First-principles data

Compound; Space group; Theory; Result
BiSn2Te; I41/amd, #141; r2SCAN+rVV10; "field gradient Vzz (Te) 0.81 ×10²¹ V/m²; field gradient's asymmetry (Te) 0.00"
Br2CsF2K; I4mm, #107; r2SCAN+rVV10; "mean Bader charge (Cs) 0.88 e; mean Bader charge (K) 0.89 e; mean Bader charge (Br) -0.08 e; mean Bader charge (F) -0.81 e"
Cs3KAu3; C2/m; r2SCAN; "electrons per atom (filled shells, Cs 5p) 6.0; band centre from the Fermi level (filled shells, Cs 5p) -10.60 eV; electrons per atom (filled shells, K 3p) 6.0; band centre from the Fermi level (filled shells, K 3p) -15.96 eV; electrons per atom (filled shells, Au 5d) 9.9; band centre from the Fermi level (filled shells, Au 5d) -3.99 eV"
HfO6Sr2Y; P21/c, #14; r2SCAN; "plasma frequency 0.89 eV; rms Fermi velocity 0.80 ×10⁵ m/s; resistivity times mean free path 53.8 ×10⁻¹⁶ Ω m²; lowest plasma frequency 0.87 eV; highest plasma frequency 0.92 eV; resistivity times mean free path along best axis 50.5 ×10⁻¹⁶ Ω m²"